amorphous Si0.8Ti0.2O1.71N0.19/GaN insulator-semiconductor interface / dielectric-dependent PBE0 (remark: a learned potential made the glass) / calculated insulator gap: 6.874 eV